Simulation summary

When the reaction Ru(dmbd)(CO)3 → C9H9O3Ru* + H* (by C-H scission, on the surface's metal atoms; Ru(dmbd)(CO)3 = tricarbonyl(2,3-dimethylbutadiene)ruthenium) on Mo(110), with half a layer of O in threefold hollows (2×1) (1.12 nm² cell, gas at 10 Pa) is calculated with transition-state theory on rev-vdW-DF2//r²SCAN+rVV10 (remark: this method missed its lab check on sticking probabilities; includes a rearrangement of the surface; with estimated vibrations), the Arrhenius activation energy of the reaction from the adsorbed state (250 °C) is 1.82 eV and the log10 of the rate constant of the reaction from the adsorbed state in s⁻¹ (250 °C) is -4.3. We ran transition-state theory on r²SCAN+rVV10 on the reaction MoO2Cl2 → MoO2Cl* + Cl* at a full inhibitor layer of acetic acid (bound by AcOH → C2H3O2* + ½ H2; 7.6 per nm²) on Ru (0001), bare (10 Pa gas pressure, 1.57 nm² cell) (remark: not checked against measurements; the adsorbed precursor is ionized, so this holds only at about one per cell; the inhibitors move aside, over an unknown barrier; with estimated vibrations) and found that its Arrhenius activation energy of the reaction from the adsorbed state (400 °C) is 1.42 eV, its log10 of the prefactor of the reaction from the adsorbed state in s⁻¹ (400 °C) is 12.3, its log10 of the rate constant of the reaction from the adsorbed state in s⁻¹ (400 °C) is 1.6 and its log10 of the forward rate per site in s⁻¹, ignoring the reverse reaction (400 °C) is -6.4. When the reaction N-H* + HfCl4 → N-HfCl3* + HCl at a full inhibitor layer of pivalic acid (bound by tBuCOOH + NH2* → C5H9O2* + NH3; 3.4 per nm²), less one molecule per cell, on non-crystalline Si3N4 with 4.3 surface NH2 and 4.3 surface NH per square nanometer (10 Pa gas pressure, 1.16 nm² cell) is calculated with transition-state theory on ωB97M-V//r²SCAN+rVV10 (remark: not checked against measurements; from a constrained structure, not a true saddle; its edge-sharing tetrahedra may be unusually reactive; one patch of a glass that a learned potential made; the slab has a lower form; the true top may be higher; with estimated vibrations), the Arrhenius activation energy of the reaction from the adsorbed state (250 °C) is 2.02 eV, the log10 of the rate constant of the reaction from the adsorbed state in s⁻¹ (250 °C) is -6.3 and the log10 of the reaction probability per collision (250 °C) is -8.6. We ran transition-state theory on rev-vdW-DF2//r²SCAN+rVV10 on the reaction O-H* + Ru(tmm)(CO)3 → O-Ru(CO)3(tmm·H)* (Ru(tmm)(CO)3 = tricarbonyl(trimethylenemethane)ruthenium) at a full inhibitor layer of aniline (bound by aniline + OH* → C6H6N* + H2O; 2.7 per nm²), less one molecule per cell, on a-TiO2 (4.1 OH/nm²) (10 Pa gas pressure, 1.46 nm² cell) (remark: not checked against measurements; an unconfirmed saddle; one patch of a glass that a learned potential made; with estimated vibrations) and found that its Arrhenius activation energy of the reaction from the adsorbed state (250 °C) is 0.99 eV, its log10 of the rate constant of the reaction from the adsorbed state in s⁻¹ (250 °C) is 3.2, its log10 of the reverse rate constant in s⁻¹ (250 °C) is 2.8 and its log10 of the forward rate per site in s⁻¹, ignoring the reverse reaction (250 °C) is -5.0.